Compound, Symmetry, Method, Result
tetragonal TiCrSbO6, No. 102, r²SCAN+U, nearest-neighbour Ti–O distance 1.93 Å; nearest-neighbour Sb–O distance 1.98 Å; nearest-neighbour Cr–O distance 1.99 Å
alpha-beryllium sulfate, -, r2SCAN, nearest-neighbour S–O distance 1.47 Å; nearest-neighbour Be–O distance 1.62 Å
monoclinic Nb3CaO8, No. 8, r2SCAN, nearest-neighbour Nb–O distance 1.76 Å; nearest-neighbour Ca–O distance 2.18 Å
triclinic V2Lu2O7, No. 1, r²SCAN+U, nearest-neighbour V–O distance 1.66 Å; nearest-neighbour Lu–O distance 2.12 Å